Calculated properties

Mo1 S2 Se2 Ti1 (P6̄m2, No. 187), In_Ti center, site fraction 1/4 by GFN1-xTB (tight binding) (remark: doubtful: it relaxed to a cell whose proportions differ from the given one's by over 8%) => density of states within about 0.4 eV of the Fermi level 0.605 states/eV per atom
B2 CoFe, Co_Fe⁰ center, supercell size: 32 atoms by DFT (PBE) => density of states within about 0.4 eV of the Fermi level 0.718 states/eV per atom, spin polarisation near the Fermi level -58.31 %, net spin moment of the cell 71.84 μB, largest spin moment on one atom 2.865 μB
As2 Ca1 Pd2 (I4/mmm, No. 139), As_Ca⁰ center, supercell size: 25 atoms by DFT (PBEsol) => density of states within about 0.4 eV of the Fermi level 0.404 states/eV per atom
Eu4 S3 Se1 (Pm3̄m, No. 221) by DFT (PBE) (remark: doubtful) => density of states within about 0.4 eV of the Fermi level 0.269 states/eV per atom, spin polarisation near the Fermi level 81.09 %
Al5 Mo1 (P6₃22, No. 182), Si_Al center (site 2 of 3), site fraction 1/30 by SCAN => density of states within about 0.4 eV of the Fermi level 0.212 states/eV per atom
As1 Bi1 In1 Sb1 (R3m, No. 160) by DFT (PBE) => density of states within about 0.4 eV of the Fermi level 0.555 states/eV per atom
orthorhombic PdSe₂, Pd_Se⁰ center, supercell size: 24 atoms by r2SCAN meta-GGA (remark: doubtful: the average over energy may be far from the value at the Fermi level itself, and can even change the other way) => density of states within about 0.4 eV of the Fermi level 0.596 states/eV per atom
L12 MnPt3 (Pm-3m) by DFT (PBE) => density of states within about 0.4 eV of the Fermi level 0.814 states/eV per atom, spin polarisation near the Fermi level 28.47 %, largest spin moment on one atom 3.789 μB; vs measured: ordered moment 3.6 μB (for Mn)